Calculated properties

r2SCAN meta-GGA gives USeS (Pnma) a formation enthalpy of -1.7 eV atom⁻¹. r2SCAN+rVV10 predicts that Ba2InAs2F (P4_2/mcm) has a formation enthalpy of -1.8 eV atom⁻¹. r2SCAN+rVV10 predicts that rubidium bismuth selenide (RbBiSe2) (P6_3/mmc) has a formation enthalpy of -0.9 eV atom⁻¹. r2SCAN+rVV10 predicts that Ba2Ge2Te (I-42d) has a formation enthalpy of -1.0 eV atom⁻¹. r2SCAN meta-GGA predicts that zirconium copper germanide (ZrCuGe2) (P4/nmm) has a formation enthalpy of -0.5 eV atom⁻¹. r2SCAN+U gives Y16Ni15AlO55F (R3m) a formation enthalpy of -2.3 eV atom⁻¹. r2SCAN meta-GGA predicts that LiSbS2 (Pnma) has a formation enthalpy of -0.8 eV atom⁻¹. r2SCAN meta-GGA predicts that CsScO2 (I-42d) has a formation enthalpy of -2.9 eV atom⁻¹. r2SCANh predicts that Y11Ga20SbO48 (F222) has a formation enthalpy of -2.7 eV atom⁻¹. r2SCAN+rVV10 predicts that Li2GeSe3 (P21/c) has a formation enthalpy of -0.9 eV atom⁻¹. r2SCAN+rVV10 gives In2Al2Si11C11O6 (P3m1) a formation enthalpy of -0.9 eV atom⁻¹. r2SCAN+U gives pyrochlore Lu2V2O7 (Fd-3m) a formation enthalpy of -3.2 eV atom⁻¹. r2SCAN meta-GGA gives W5Re2C7 (C2) a formation enthalpy of -0.1 eV atom⁻¹. r2SCAN meta-GGA gives K4SnO (F-43m) a formation enthalpy of -0.6 eV atom⁻¹. r2SCAN meta-GGA gives calcium iridium mercury germanide (Ca4Ir2HgGe) (I4/mcm) a formation enthalpy of -0.4 eV atom⁻¹. optB86b-vdW predicts that BiAsO3 (P2_1/c) has a formation enthalpy of -1.4 eV atom⁻¹.